DFT results

Within PBEsol, NiAs-type TiAs (P63/mmc) is found to have a density of states within about 0.2 eV of the Fermi level of 0.794 states/eV per atom and a mean Fermi velocity of 3.041 10⁵ m/s. half-Heusler titanium cobalt antimonide (F-43m) was studied in GW (G0W0 from PBE), where its computed band gap equals 1.42 eV. WTa5N6 (Cm) was studied in optB86b-vdW, where its density of states within about 0.4 eV of the Fermi level equals 0.253 states/eV per atom. La2Ni2In (P4/mbm) was studied in MACE-MPA-0 (machine-learned potential), where its volume equals 22.8 Å³/atom. Within PET-OMat-S+D3(BJ) (machine-learned potential), ordered In0.5Ga0.5Sb (P3m1) is found to have a shear modulus (Hill average) of 20.45 GPa, a Young's modulus (Hill average) of 52.93 GPa, an elastic constant C11 of 70.99 GPa, an elastic constant C12 of 31.85 GPa, an elastic constant C13 of 22.93 GPa and an elastic constant C33 of 88.43 GPa. Hg2Zn4SeSTe4 (C2) was studied in revTPSS, where its electron effective mass equals 0.05 m_e. Within PBE, TaMg2ScO6 (Fm-3m) (remark: doubtful) is found to have a hole mass (harmonic mean over directions) of 1.581 m_e. Within PET-OMAD-S (machine-learned potential), a sheet of MoO3 (+0.75% biaxial strain in its plane) is found to have an energy relative to the unstrained cell of 0.951 meV/atom and a mean in-plane stress, positive in tension of 1.122 N/m.